Simulation summary

NaGdBr4 [P-1]
functional: r2SCAN+rVV10
Q_ox (first step, Na extraction): 54 mAh/g
specific capacity for the first step of reduction by sodium: 27 mAh/g